Computed values

Q: What does r²SCAN+rVV10 give for a C atom (in C5H2F6O2; bonded to O and 2 C, and to C of the surface) of reacted hexafluoroacetylacetone (enol) (turned into C6H5F6O2 (with CH3 from the slab, on Si)) on amorphous SiO2 with 4.1 Si-CH3 per nm² (coverage 0.69 per nm²) (remark: one small patch, and a learned potential made the glass; other products may be lower)?
A: The C–O bond length is 1.42 angstrom, the minimum C–C bond length is 1.50 angstrom, the maximum C–C bond length is 1.53 angstrom, the distance from C to the surface C atom it is bonded to is 1.53 angstrom and the height h above the top non-H atom of the adsorbate-free slab is 0.1 angstrom.

Q: What does PBEsol on r²SCAN+rVV10 geometries give for TiO$_{2}$ (anatase, 12 f.u.) with Ti partially replaced by 4 Mg and 8 Ta (lowest arrangement found, stress-free, space group P-1, the ideal anatase cell's axes a ≤ b) (remark: not checked against measurements)?
A: The average oxygen Born charge along a is -2.50 e, the mean Born effective charge Z*$_{bb}$ of O is -2.65 e and the ⟨Z*$_{cc}$⟩ of O is -2.29 e.

Task: estimate the ωB97M-V//ωB97X-D3(BJ) result for the gas-phase dissociation SiMe(OSiH3)⁻ → Si(OSiH3) + CH3⁻ (remark: not checked against measurements).
Answer: fragmentation energy at 0 K 3.44 eV

Q: What does CCSD(T)//ωB97X-D3(BJ) give for the reaction IrOBr$_{2}$(g) + e⁻ → IrOBr⁻(g) + Br(g) (remark: not checked against measurements; some of this molecule's thresholds have a large triples correction; includes a large, rough spin-orbit shift; a ground state's spin is unsure; spin-contaminated)?
A: The 0 K thermochemical threshold energy is -0.21 eV.

Q: What does r²SCAN+rVV10 give for a vacancy of O at the 180° domain wall on (010) in polar orthorhombic (Pca21) HfO2 (with the tetragonal pattern reversed and the polar layers in register, which is locally Pbca, charge +2, defect at (0.25, 0.25, 0.25) of the non-polar parent's cell, 4-fold O site, one defect per 53 Å² of wall, wall moving with oxygen crossing the cation plane) (remark: not checked against measurements)?
A: The pristine-wall migration barrier for the same area of wall is 0.826 eV.

Task: estimate the transition-state theory on r²SCAN+rVV10 result for MoCl5 adsorbed on a full inhibitor layer of (dimethylamino)trimethylsilane (bound by SiMe3(NMe2) + H* → SiC3H9* + C2H7N; 3.0 per nm²), less one molecule per cell, on hydroxylated monoclinic ZrO$_{2}$($\bar{1}$11) facet bearing 4.5 bridging OH groups per square nanometer (1.33 nm² cell) (remark: not checked against measurements; with estimated vibrations).
Answer: k$_{B}$ T² d ln k$_{des}$/dT for molecular desorption at 400 °C 1.83 eV, log10 of the prefactor of molecular desorption in s⁻¹ at 400 °C 17.8, log10[k$_{des}$,mol (s⁻¹)] at 250 °C 0.1, log10[k$_{des}$,mol (s⁻¹)] at 400 °C 4.1 and log10[k$_{des}$,mol (s⁻¹)] at 550 °C 6.6

Q: What does PBE0-D3(BJ)/SMD//B3LYP-D4 give for the aqueous cleavage of the Hf-O bond of Hf(OH)3-OZr(OH)3 (a cluster model of doped or mixed HfO2) by HCl (3 further explicit waters, etchant at 1 mol/L, its parts already together, a path on which the metal first binds the new group) (remark: this method missed its lab check; includes the metal's uptake of water; the metal may hold too few waters; forms with a further bridge, which can be much lower, were left out)?
A: The ΔG(separated reactants → reactant complex) at 25 °C is -86.3 kJ/mol, the Gibbs free energy of the first transition state (Hf-Cl bond formation) relative to the separated reactants at 25 °C is -61.1 kJ/mol, the intermediate free energy referenced to the free reactants (bond not yet broken, entering group other than water bonded to the metal, 25 °C) is -102.6 kJ/mol, the Gibbs free energy of TS2 (Hf–O bond cleavage) relative to the separated reactants at 25 °C is -39.9 kJ/mol and the Gibbs free energy of the product complex relative to the separated reactants at 25 °C is -77.9 kJ/mol.

Task: estimate the ωB97M-V/SMD//B3LYP-D4 result for the H$_{3}$PO$_{4}$-assisted Si(NHSiH$_{3}$)F$_{2}$-NHSiH$_{3}$ + H2O reaction (aqueous Si–N cleavage, silicon nitride cluster model) (3 further explicit waters, etchant at 1 mol/L, associative path) (remark: this method missed its lab check; ωB97M-V's Si-N barriers are far below those from measured etch rates).
Answer: Gibbs free energy of activation ΔG‡ at 25 °C for the greatest climb from the reactants or any previously reached minimum 64.1 kJ/mol and decadic logarithm of the Eyring–Polanyi rate per bond in s⁻¹ at 25 °C with etchant at 1 mol dm⁻³ 1.6

Task: estimate the transition-state theory on HSE06-D3(BJ)//r²SCAN+rVV10 result for the etch step (*N)SiF3 + HF(g) + NH3(g) → *NH + NH3(g) + SiF4(g) (HF breaking the last Si-N back bond, with NH3 as the proton's relay; once the site has reacted with 2 HF; the site also has a dative bond) on (0001) surface of β-Si$_{3}$N$_{4}$ with 6.0 NH$_{2}$ nm⁻² and 6.0 NH nm⁻² (1.50 nm² cell) (remark: r2SCAN+rVV10 missed its lab check on barriers; the reference surface relaxed to a lower form).
Answer: log10 k$_{ads}$→TS (s⁻¹) at 25 °C, adsorbed state as reactant -2.1, log10 k$_{ads}$→TS (s⁻¹) at 250 °C, adsorbed state as reactant 4.0 and log10 k$_{ads}$→TS (s⁻¹) at 600 °C, adsorbed state as reactant 7.3

Q: What does rev-vdW-DF2 give for SiH$_{3}$SiH$_{2}$ adsorbed on the Si-precovered (12.8 nm⁻²), Co/Si-terminated (100) surface of CoSi (1.17 nm² cell)?
A: The q$_{ads}$ (Bader) is 0.01 e, the work-function difference between the surface with and without the adsorbate is -0.01 eV and the maximum harmonic vibrational wavenumber of the adsorbate is 2149 cm^-1.

Q: What does LC-ωPBE-D3(BJ)/SMD//B3LYP-D4 give for the aqueous reaction SiHF(GeH3)2 + H2O → SiF(OH)(GeH3)2 + H2 (undissociated molecules at 1 mol/L in pure water, no explicit solvent) (remark: checked against only a few measurements)?
A: The ΔG at 25 °C is -72.7 kJ/mol.

Q: What does r²SCAN give for rhombohedral Pd$_{7}$P$_{3}$ (#148) (r2SCAN structure)?
A: The resistivity–mean free path product for transport along a, constant-λ approximation is 23.5 ×10⁻¹⁶ Ω m², the (ρ₀λ)_c, constant mean free path is 20.9 ×10⁻¹⁶ Ω m² and the ρλ product (constant mean free path, from the direction-averaged conductivity) is 22.5 ×10⁻¹⁶ Ω m².

Q: What does r²SCAN-D4//ωB97X-D3(BJ) give for the gas-phase dissociative electron attachment e⁻ + SiPh(OMe) → SiPh + OCH3⁻ (remark: not checked against measurements)?
A: The 0 K thermochemical threshold energy is 3.03 eV.

Q: What does r²SCAN give for the N-on-O substitution in a metal-insulator-metal stack (monoclinic HfO$_{2}$(010), Mo(110) electrodes, 5.6 added O/nm²) (9.9 Å from the electrode's outer plane at interface 1, in the monoclinic HfO2, at a site bonded to 3 Hf, 9.4×10¹³ per cm²) (remark: one site in one model; not checked against measurements)?
A: The E^f at E$_{F}$ of the metal electrode, vs. N$_{2}$ and O$_{2}$ molecules is 3.69 eV.

Task: estimate the optB88-vdW//r²SCAN+rVV10 result for the reaction MoF6 → MoF4* + F* + F* (in which further bonds part too) on W(110) (clean surface) (1.13 nm² cell) (remark: r2SCAN+rVV10 missed its lab check on barriers; a higher saddle may lie on the way; a structure isn't fully relaxed; its electronic state is in doubt; other bonds change too; the saddle may be that of another motion).
Answer: transition-state energy relative to the adsorbed state 0.05 eV and TS energy relative to separated reactants -2.71 eV

Task: estimate the RPBE ΔSCF on r²SCAN+rVV10 geometries result for a surface Si atom (bonded to 4 Ni and Si, and to Cl of the adsorbate; 0.2 Å above the adsorbate-free surface's top heavy atom) beside reacted SiCl2 (split into ClSi (on Ni and Si) and Cl (on Si)) on clean NiSi(010) surface (indexed in Pnma with b as the shortest axis) (coverage 0.89 per nm²) (remark: its lab check passed, but had no case like this; the thin slab distorts; the surface is metastable, as it has a lower form; other products may be lower).
Answer: binding energy of the Si 2p3/2 photoemission line (zero at the Fermi level, calibrated using one measured line) 100.00 eV and E$_{B}$(Si 2p3/2) − E$_{B}$(substrate Si 2p3/2) 0.33 eV